First-principles data

With TM, we obtain for trigonal intermetallic RuPdCo (P3m1) a density of states within about 0.2 eV of the Fermi level of 1.026 states/eV per atom, a spin polarisation near the Fermi level of -32.73 % and a largest spin moment on one atom of 2.007 μB.

Calculations on monoclinic intermetallic Nb6Mo (C2/m) with LDA yield a density of states within about 0.2 eV of the Fermi level of 1.236 states/eV per atom.

With rev-vdW-DF2, we obtain for trigonal ZrTiSe2Te2 (P-3m1) a density of states within about 0.2 eV of the Fermi level of 0.511 states/eV per atom.

Calculations on orthorhombic Cu3Te2 (copper telluride) (Cmcm) (lattice parameters set to Pd3Te2 values) with BEEF-vdW yield a density of states within about 0.2 eV of the Fermi level of 0.578 states/eV per atom.

Calculations on FePd3Au (Cmcm) (on the lattice of FePd3Cu) with HSE06 yield a density of states within about 0.2 eV of the Fermi level of 0.303 states/eV per atom, a spin polarisation near the Fermi level of -34.40 % and a largest spin moment on one atom of 3.785 μB.

With r2SCAN, we obtain for AlB2-type VB2 (biaxially strained by -2.4% in the (0001) plane, cell otherwise fixed) a density of states within about 0.2 eV of the Fermi level of 0.372 states/eV per atom, a mean Fermi velocity of 5.253 10⁵ m/s, an energy relative to the unstrained cell of 24.96 meV/atom and a mean in-plane stress, positive in tension of -22.44 GPa.

With rVV10, we obtain for orthorhombic intermetallic LaPd (Pnma) (lattice parameters set to PuPd values) a density of states within about 0.2 eV of the Fermi level of 0.786 states/eV per atom.

Calculations on inverse Heusler Ti2FeGa (F-43m) (+2.4% uniaxial strain along [111], other dimensions held) with PBEsol yield a density of states within about 0.2 eV of the Fermi level of 1.669 states/eV per atom, a mean Fermi velocity of 1.471 10⁵ m/s, an energy relative to the unstrained cell of 4.618 meV/atom and a uniaxial stress, positive in tension of 4.932 GPa.

Calculations on CuTiNS (R-3m) (at 4 GPa) with LDA yield a density of states within about 0.2 eV of the Fermi level of 0.142 states/eV per atom.

Calculations on TaSi3C4 (Amm2) with revTPSS yield a density of states within about 0.2 eV of the Fermi level of 0.262 states/eV per atom.

With MS0, we obtain for cubic MgV3N (magnesium vanadium nitride) (Pm-3m) (lattice parameters set to MgTi3N values) a density of states within about 0.2 eV of the Fermi level of 0.677 states/eV per atom, a spin polarisation near the Fermi level of 26.59 % and a largest spin moment on one atom of 1.373 μB.

With r2SCAN, we obtain for Ni (Fm-3m) (+1.5% uniaxial strain along [111]) a density of states within about 0.2 eV of the Fermi level of 1.315 states/eV per atom, a mean Fermi velocity of 3.346 10⁵ m/s, a spin polarisation near the Fermi level of -78.05 %, a largest spin moment on one atom of 0.740 μB, an energy relative to the unstrained cell of 2.388 meV/atom and a uniaxial stress, positive in tension of 5.087 GPa. Measurements on unstrained Ni (fcc, Fm-3m) find an ordered moment of 0.6 μB (for Ni, 0 K, neutron diffraction).

Calculations on AlSb2GaN4 (I-4) with revTPSS yield a density of states within about 0.2 eV of the Fermi level of 0.298 states/eV per atom.

Calculations on CaAuO2 (Cmmm) with r2SCAN yield a density of states within about 0.2 eV of the Fermi level of 0.042 states/eV per atom, a shear modulus (Hill average) of 43.84 GPa, a Young's modulus (Hill average) of 116.7 GPa, a Poisson's ratio (Hill average) of 0.331, a longitudinal speed of sound in a polycrystal of 4.645 km/s and a transverse speed of sound in a polycrystal of 2.336 km/s.

With mBEEF, we obtain for tetragonal V5CoSi2 (vanadium cobalt silicide) (P-4m2) a density of states within about 0.2 eV of the Fermi level of 0.727 states/eV per atom.

Calculations on tetragonal intermetallic FeCu3 (I4/mmm) (lattice parameters set to FeIr3 values) with LDA yield a density of states within about 0.2 eV of the Fermi level of 1.091 states/eV per atom, a mean Fermi velocity of 2.471 10⁵ m/s, a spin polarisation near the Fermi level of -70.84 % and a largest spin moment on one atom of 2.821 μB.

With v2-sregTM, we obtain for tetragonal HfZrIr2Co2In2 (P-4m2) (biaxially strained by -2.4% in the (001) plane, cell otherwise fixed) a density of states within about 0.2 eV of the Fermi level of 0.301 states/eV per atom, a spin polarisation near the Fermi level of 91.30 % and a largest spin moment on one atom of 1.115 μB.

With WC, we obtain for Mg4IrPtAl2 (P-6m2) a density of states within about 0.2 eV of the Fermi level of 0.445 states/eV per atom.

Calculations on orthorhombic intermetallic Ca2Ir2Al (Immm) with SCAN+rVV10 yield a density of states within about 0.2 eV of the Fermi level of 0.440 states/eV per atom.

Calculations on cubic intermetallic Pd7Sn (Fm-3m) with SCAN yield a density of states within about 0.2 eV of the Fermi level of 1.137 states/eV per atom.

Calculations on trigonal Ta2TiSi2C5 (P3m1) with LDA yield a density of states within about 0.2 eV of the Fermi level of 0.342 states/eV per atom.

With r2SCAN, we obtain for orthorhombic Sn6SiGe3 (Imm2) (at p = 0.5 GPa) a density of states within about 0.2 eV of the Fermi level of 0.066 states/eV per atom.

With PBEsol, we obtain for trigonal intermetallic Pt2ZnAl2 (P-3m1) (at p = 8 GPa) a density of states within about 0.2 eV of the Fermi level of 0.299 states/eV per atom, a shear modulus (Hill average) of 64.09 GPa, a Young's modulus (Hill average) of 173.5 GPa, an elastic constant C11 of 273.5 GPa, an elastic constant C12 of 157.5 GPa and an elastic constant C13 of 151.6 GPa.

Calculations on trigonal BaSi2 (P-3m1) (-1.5% biaxial strain in the (11-20) plane) with N12-SX yield a density of states within about 0.2 eV of the Fermi level of 0.241 states/eV per atom and a mean Fermi velocity of 6.851 10⁵ m/s.